First-principles data

formula & symmetry & case & functional & remark & result \\
\hline
AlGa2P2As & P3m1, #156 & - & PBE & - & frequency of the lowest Γ-point optical mode (negative values denote imaginary frequencies) 64.54 cm⁻¹ \\
In3Sc2YN6 & Cm, #8 & +2.4% biaxial strain in the (001) plane & PBE & - & atomic volume 13.2 A^3/atom \\
In4SbAs3 & P-43m & +3.38% shear strain between [110] and [001] & GFN1-xTB (tight binding) & - & energy relative to the unstrained structure -5.305 meV per atom; shear stress σ_s 0.301 GPa \\
Al6Co2Rh & P4/mmm, #123 & at 4 GPa & PBE & - & atomic volume 15.2 A^3/atom \\
PbZnNb4C2 & P-6m2, #187 & - & PBE & - & atomic volume 15.6 A^3/atom \\
Ga3InB4O12 & R32, #155 & - & PBE & - & heat of formation -2.07 eV per atom \\
Al2PtTi & Pmc2_1, #26 & - & vdW-DF-C09 & doubtful: it includes the strain energy of another functional's geometry & heat of formation -0.62 eV per atom \\
CdSbBiS & P4/nmm, #129 & at 3 GPa & r2SCAN & - & lattice parameter a 4.584 Å; length of lattice vector c 9.428 Å; crystallographic density D_x 7.966 g/cm^3; average distance from each atom to its closest neighbor 2.837 Å; average of the 4 shortest interatomic distances from the Cd site 3.003 Å \\
Sn2GeSi & R3m, #160 & at 1 GPa & PBEsol & - & atomic volume 27.2 A^3/atom \\
trigonal Te & P3121 & +2.4% biaxial strain in the (0001) plane & LDA & - & energy relative to the unstrained structure 3.922 meV per atom; mean in-plane stress (negative in compression) 0.973 GPa \\
Ni3Fe2Mn & P2/m, #10 & +3% biaxial strain in the (001) plane & MEAM (force field) & - & energy relative to the unstrained structure 17.49 meV per atom; mean in-plane stress (negative in compression) 7.580 GPa \\
AgAuCd2 & Fm-3m, #225 & - & LDA & without LO-TO splitting & highest phonon wavenumber at q = 0 (without LO–TO splitting) 138 cm⁻¹ \\